| compound | space group | case | functional | remark | result |
|---|---|---|---|---|---|
| TaTi₂N₃ | P6₃mc | lattice parameters set to TaW₂N₃ values | vdW-DF-cx | - | density of states within about 0.4 eV of the Fermi level 0.614 states/eV per atom; spin polarisation near the Fermi level -2.34 %; largest spin moment on one atom 0.426 μB |
| Hf₂GaN | Cm | - | GAM | - | density of states within about 0.4 eV of the Fermi level 0.331 states/eV per atom |
| NbVAl | Imma | - | DFT-PBEsol | - | density of states within about 0.4 eV of the Fermi level 0.879 states/eV per atom; highest zone-centre vibration of the computed cell 502.9 cm⁻¹ |
| Sc4ZrHg | P4/mmm | - | DFT-PBEsol | - | density of states within about 0.4 eV of the Fermi level 1.378 states/eV per atom; highest zone-centre vibration of the computed cell 220.3 cm⁻¹ |
| Sn₃Pb₃Si₄Ge₂ | Cm | - | DFT (LDA) | - | density of states within about 0.4 eV of the Fermi level 0.052 states/eV per atom; shear modulus (Hill average) 36.63 GPa; Young's modulus (Hill average) 90.57 GPa; highest zone-centre vibration of the computed cell 381.0 cm⁻¹; Poisson's ratio (Hill average) 0.236; longitudinal speed of sound in a polycrystal 4.091 km/s |
| Rb2TaF4 | I4/mmm | on the lattice of Rb2VF4 | WC | - | density of states within about 0.4 eV of the Fermi level 0.636 states/eV per atom |
| Y₂ZnAl | Immm | - | DFT (LDA) | - | density of states within about 0.4 eV of the Fermi level 0.663 states/eV per atom |
| ScNi₄In | Cmmm | - | DFT-PBEsol | - | density of states within about 0.4 eV of the Fermi level 0.838 states/eV per atom; highest zone-centre vibration of the computed cell 354.3 cm⁻¹ |
| PtSi2 | Fm-3m | - | DFT-HSE06 | - | density of states within about 0.4 eV of the Fermi level 0.224 states/eV per atom; highest zone-centre vibration of the computed cell 424.1 cm⁻¹ |
| NbRh₂Sn | I4/mmm | - | DFT (LDA) | - | density of states within about 0.4 eV of the Fermi level 0.684 states/eV per atom |
| Y6Sb3AsSe2 | C2 | - | HSE12s | - | density of states within about 0.4 eV of the Fermi level 0.271 states/eV per atom; energy of mixing from Y3Sb2Se and Y3As2Se in the Immm structure 10.23 meV/atom |
| ZrAgGa | P6₃/mmc | - | DFT (LDA) | - | density of states within about 0.4 eV of the Fermi level 0.709 states/eV per atom |
| SrCo₂Ge₂ | Fmmm | - | AM05 | - | density of states within about 0.4 eV of the Fermi level 0.627 states/eV per atom |
| Hf₂ZrTaSe₂Te₆ | P1 | - | HSE06+D3(BJ) | - | density of states within about 0.4 eV of the Fermi level 0.304 states/eV per atom; energy of mixing from HfZrSeTe3 and HfTaSeTe3 in the Cm structure 4.980 meV/atom |
| In5Al2As4Bi3 | R3m | on the lattice of In5Al2As4Sb3 | MGGAC | - | density of states within about 0.4 eV of the Fermi level 0.035 states/eV per atom |
| Ti₄CuZn | P4/mmm | - | WC | - | density of states within about 0.4 eV of the Fermi level 0.917 states/eV per atom |
| Co₃Pt₆Cu₂Ni | C2/m | - | rVV10 | - | density of states within about 0.4 eV of the Fermi level 1.080 states/eV per atom; spin polarisation near the Fermi level -47.78 %; largest spin moment on one atom 1.884 μB |
| Ba4Zn3AgGe4 | I-42m | - | BEEF-vdW | - | density of states within about 0.4 eV of the Fermi level 0.369 states/eV per atom |
| Ga4Sb3P | P-43m | - | optB88-vdW | - | density of states within about 0.4 eV of the Fermi level 0.078 states/eV per atom |
| Hf₃ScTi₄As₄ | I4mm | - | DFT-PBEsol | - | density of states within about 0.4 eV of the Fermi level 0.559 states/eV per atom; shear modulus (Hill average) 82.63 GPa; Young's modulus (Hill average) 208.6 GPa; elastic constant C11 299.0 GPa; elastic constant C12 50.09 GPa; elastic constant C13 84.30 GPa |
| V₃MoW | Cmcm | - | WC | - | density of states within about 0.4 eV of the Fermi level 1.069 states/eV per atom |
| ZrV₂GaN | Cmcm | - | r²SCAN+D3(BJ)-ATM | - | density of states within about 0.4 eV of the Fermi level 0.663 states/eV per atom; energy of mixing from Zr3GaN and V3GaN in the Cmcm structure 98.54 meV/atom |
| PbGe₅ | P4̄m2 | - | r²SCAN+rVV10 | - | density of states within about 0.4 eV of the Fermi level 0.100 states/eV per atom |
| TaNb2Pd6Al3 | Cmmm | - | HISS+SOC | - | density of states within about 0.4 eV of the Fermi level 0.453 states/eV per atom; energy of mixing from NbPd2Al and TaPd2Al in the P4/mmm structure -2.384 meV/atom |
| NbTeSe₄ | C2/c | - | r²SCAN+rVV10 | - | density of states within about 0.4 eV of the Fermi level 0.483 states/eV per atom |
| NbWO4 | Pm | - | rVV10 | - | density of states within about 0.4 eV of the Fermi level 0.446 states/eV per atom; highest zone-centre vibration of the computed cell 692.2 cm⁻¹ |
| SrPtSi₃ | Fmm2 | - | DFT-PBEsol | - | density of states within about 0.4 eV of the Fermi level 0.298 states/eV per atom; highest zone-centre vibration of the computed cell 400.0 cm⁻¹ |
| Y3AgZn2 | P4/mmm | - | DFT-HSE06 | - | density of states within about 0.4 eV of the Fermi level 0.617 states/eV per atom |
| ScPdAu | I4mm | - | DFT-PBEsol | - | density of states within about 0.4 eV of the Fermi level 0.525 states/eV per atom; highest zone-centre vibration of the computed cell 243.0 cm⁻¹ |
| L10 PdCu | P4/mmm | - | r²SCAN+rVV10 | doubtful | density of states within about 0.4 eV of the Fermi level 1.036 states/eV per atom |
| SnGe₂C | R3m | - | optB86b-vdW | - | density of states within about 0.4 eV of the Fermi level 0.083 states/eV per atom |
| Ga₂Sb | P6₃/mmc | - | DFT-HSE06 | - | density of states within about 0.4 eV of the Fermi level 0.310 states/eV per atom; highest zone-centre vibration of the computed cell 128.6 cm⁻¹ |